Calculated properties

[rVV10] MoGe2 in Pnma: density of states within about 0.4 eV of the Fermi level = 0.162 states/eV per atom
[r2SCAN] W2TiZrSi8 in C222, No. 21: density of states within about 0.4 eV of the Fermi level = 0.288 states/eV per atom
[r²SCAN+SOC] SnNbK2O6 in Fm-3m, No. 225: density of states within about 0.4 eV of the Fermi level = 0.490 states/eV per atom
[r2SCAN] W5Nb2C2N5 in P-6m2, No. 187, P_N center (site 3 of 3), with 20% phosphorus: density of states within about 0.4 eV of the Fermi level = 0.311 states/eV per atom
[PBEsol] Ti3C2O in C2/m, Sn substituting for Ti (site 1 of 2), 1 in 18: density of states within about 0.4 eV of the Fermi level = 0.341 states/eV per atom
[HSE06] uranium trialuminide (UAl3) in Pm-3m, No. 221: density of states within about 0.4 eV of the Fermi level = 0.348 states/eV per atom, largest spin moment on one atom = 2.367 μB
[LDA] NbRu2Al in Fm-3m: density of states within about 0.4 eV of the Fermi level = 0.126 states/eV per atom
[SCAN+rVV10] PdTl2F5 in P4/mmm, neutral F vacancy (1-fold site), 32-atom cell: density of states within about 0.4 eV of the Fermi level = 0.160 states/eV per atom
[PBEsol] AgZnBi in C2/m, Cu substituting for Zn, 1 in 8: density of states within about 0.4 eV of the Fermi level = 0.267 states/eV per atom
[HSEsol] ZrHf2ScN4 in P2/m, No. 10, Vac_N (q = 0) center (next to 3 Hf, 1 Sc and 2 Zr), 32-atom supercell: density of states within about 0.4 eV of the Fermi level = 0.229 states/eV per atom
[WC] Cu3Sn in P63/mmc, Ta substituting for Cu, 1 in 18: density of states within about 0.4 eV of the Fermi level = 0.339 states/eV per atom
[HSE12] V2W5Mo5 in C2/m: density of states within about 0.4 eV of the Fermi level = 0.331 states/eV per atom
[HSE06] NbSc3O in R-3m, No. 166, Ta_Nb center, on 1 of 7 sublattice sites: density of states within about 0.4 eV of the Fermi level = 0.825 states/eV per atom
[HSE06] Ti4BN2 in Cmcm, No. 63, C_B center, on 1 of 6 sublattice sites: density of states within about 0.4 eV of the Fermi level = 0.291 states/eV per atom
[PBEsol] Ga4FeSr in Pmma, No. 51: density of states within about 0.4 eV of the Fermi level = 0.626 states/eV per atom, spin polarisation near the Fermi level = -20.12 %, largest spin moment on one atom = 0.543 μB
[PBEsol] Al5Co2Ti4 in P2/m, No. 10: density of states within about 0.4 eV of the Fermi level = 0.598 states/eV per atom, shear modulus (Hill average) = 78.40 GPa, Young's modulus (Hill average) = 194.8 GPa, Poisson's ratio (Hill average) = 0.242, longitudinal speed of sound in a polycrystal = 7.189 km/s, transverse speed of sound in a polycrystal = 4.193 km/s
[r2SCAN] Sc3InS in Pm-3m: density of states within about 0.4 eV of the Fermi level = 0.591 states/eV per atom
[SOGGA11] Ag3Yb5 in Fmmm, No. 69, Hf_Yb center (9-fold site), on 1 of 20 sublattice sites (remark: doubtful): density of states within about 0.4 eV of the Fermi level = 0.654 states/eV per atom
[BEEF-vdW] MnZr3Sc3As2 in P31m, No. 157, Na_Zr center, on 1 of 9 sublattice sites: density of states within about 0.4 eV of the Fermi level = 0.986 states/eV per atom
[PBEsol] ThOs2 in Fd-3m, Cu substituting for Os, 1 in 16: density of states within about 0.4 eV of the Fermi level = 0.967 states/eV per atom
[PBEsol] ZrSc2Ba3O9 in P-3m1, No. 164, Ti_Sc center, on 1 of 4 sublattice sites: density of states within about 0.4 eV of the Fermi level = 0.658 states/eV per atom, spin polarisation near the Fermi level = -27.82 %, net spin moment of the cell = 2.494 μB, largest spin moment on one atom = 0.285 μB
[HSE06] MoTa2 in P-3m1, No. 164: density of states within about 0.4 eV of the Fermi level = 0.800 states/eV per atom
[HSE06] WZr5 in P-1, No. 2: density of states within about 0.4 eV of the Fermi level = 0.988 states/eV per atom
[HSE06] Sn2YMg in P4/mmm, No. 123, Ca_Mg center, on 1 of 8 sublattice sites: density of states within about 0.4 eV of the Fermi level = 0.427 states/eV per atom
[HISS] AlIr2HfSr in I-4m2, No. 119: density of states within about 0.4 eV of the Fermi level = 0.407 states/eV per atom
[r²SCAN+SOC] Hf4O in Pm-3m, No. 221: density of states within about 0.4 eV of the Fermi level = 0.673 states/eV per atom
[r2SCAN] In2Ti5 in C2/m, No. 12, Tl_In center, on 1 of 8 sublattice sites: density of states within about 0.4 eV of the Fermi level = 1.026 states/eV per atom
[r2SCAN] L12 FePt3 in Pm-3m, Sc substituting for Fe, 1 in 8 (remark: not the ground state): density of states within about 0.4 eV of the Fermi level = 0.719 states/eV per atom, spin polarisation near the Fermi level = -23.60 %, net spin moment of the cell = 34.45 μB, largest spin moment on one atom = 3.625 μB
[PBEsol] InZnHf4N2 in P-6m2, No. 187, Ni_Zn center, on 1 of 4 sublattice sites: density of states within about 0.4 eV of the Fermi level = 0.377 states/eV per atom
[MS-B86bl] HfNi12Al3 in P4/mmm: density of states within about 0.4 eV of the Fermi level = 0.564 states/eV per atom, spin polarisation near the Fermi level = -40.97 %, largest spin moment on one atom = 0.338 μB
[LDA] V2Se3 in P21/m, No. 11, Sb_Se center (3-fold site), on 1 of 18 sublattice sites: density of states within about 0.4 eV of the Fermi level = 0.783 states/eV per atom
[r2SCAN] In3AlSbTe3 in Immm, No. 71: density of states within about 0.4 eV of the Fermi level = 0.332 states/eV per atom